Calculated properties

When the reactant complex of the gas-phase reaction HCl + Si(O)(OSiH3)2 → SiCl(OH)(OSiH3)2 (singlet; second reactant: a molecular model of a silanone, which is an Si=O; surface modeled: silica) is calculated with ωB97X-D3(BJ), the H-Cl distance (bond that the reaction breaks) is 1.34 Å, the H-Cl Mayer bond order (bond that the reaction breaks) is 0.86, the H-O distance (bond that the reaction forms) is 1.62 Å, the H-O Mayer bond order (bond that the reaction forms) is 0.11, the Si-Cl distance (bond that the reaction forms) is 3.72 Å and the Si-Cl Mayer bond order (bond that the reaction forms) is 0.04.